Simulation summary

HSE06 hybrid DFT gives a nearest-neighbor Zr$_{Hf}$–F$_{O}$ pair in orthorhombic hafnium oxide HfO$_{2}$ (Pca2$_{1}$) (charge 0, spin 1/2, on the O site with 3 Hf at a mean 2.10 Å, about C1 symmetry, nucleus: Hf with 7 O at 2.05 to 2.23 Å, 3.38 Å from the atom with the most spin) (remark: the electron may be partly the host's own) a net spin within the atom's Voronoi cell of 0.018 electrons, a N$_{s}$↑ − N$_{s}$↓ in the atom's PAW sphere of 0.001 electrons and an atomic d spin population ρ$_{d}$ (PAW sphere) of 0.017 electrons.